Computed values

Compound	Space group	Method	Result
La2Zr2O5S2	I4/mmm, No. 139	r2SCAN	minimum zirconium–oxygen bond distance d_min 1.95 angstrom; minimum lanthanum–oxygen bond distance d_min 2.60 angstrom; minimum lanthanum–sulfur bond distance d_min 2.97 angstrom
rubidium magnesium hydride (Rb4Mg3H10)	Cmce, No. 64	r2SCAN	minimum magnesium–hydrogen bond distance d_min 1.89 angstrom; minimum rubidium–hydrogen bond distance d_min 2.86 angstrom
Cs2LiY(BH4)6	Fm-3, No. 202	r2SCAN	minimum boron–hydrogen bond distance d_min 1.21 angstrom; minimum yttrium–hydrogen bond distance d_min 2.29 angstrom; minimum lithium–hydrogen bond distance d_min 2.35 angstrom; minimum cesium–hydrogen bond distance d_min 3.35 angstrom
cesium titanium chloride (CsTi2Cl7)	P2/c, No. 13	r2SCAN+U+rVV10	minimum titanium–chlorine bond distance d_min 2.28 angstrom; minimum cesium–chlorine bond distance d_min 3.57 angstrom
TiGeF6	Fm-3m, No. 225	r2SCAN+U	minimum titanium–fluorine bond distance d_min 1.88 angstrom; minimum germanium–fluorine bond distance d_min 2.22 angstrom
Ba3In2(PO4)4	P21/c, No. 14	r2SCAN	minimum phosphorus–oxygen bond distance d_min 1.52 angstrom; minimum indium–oxygen bond distance d_min 2.13 angstrom; minimum barium–oxygen bond distance d_min 2.63 angstrom
RbMnCl3	Pm-3m	r2SCAN+U	minimum manganese–chlorine bond distance d_min 2.54 angstrom; minimum rubidium–chlorine bond distance d_min 3.59 angstrom
CdZn4Se4S	Imm2, No. 44	r2SCAN	minimum zinc–sulfur bond distance d_min 2.33 angstrom; minimum zinc–selenium bond distance d_min 2.45 angstrom; minimum cadmium–sulfur bond distance d_min 2.54 angstrom